DFT results

r2SCAN+rVV10 gives monoclinic Na2ZnGeO4 [Pc] a hydrostatic piezoelectric strain constant of 5.6 pC/N, a highest piezoelectric charge constant in shear of 30.6 pC/N and a maximum thickness-shear electromechanical coupling coefficient k² of 26.6 %.
r²SCAN predicts that CdBeS2 [I-42d] has a hydrostatic piezoelectric strain constant of 0.0 pC/N, a highest piezoelectric charge constant in shear of 3.83 pC/N and a maximum thickness-shear electromechanical coupling coefficient k² of 0.8 %.
r²SCAN gives monoclinic InP3O9 [Cc] a hydrostatic piezoelectric strain constant of 3.59 pC/N, a highest piezoelectric charge constant in shear of 6.7 pC/N and a maximum thickness-shear electromechanical coupling coefficient k² of 2.7 %.
r²SCAN gives Al5Sb3Te3 [Cm] a hydrostatic piezoelectric strain constant of 1.52 pC/N, a highest piezoelectric charge constant in shear of 1.4 pC/N and a maximum thickness-shear electromechanical coupling coefficient k² of 0.1 %.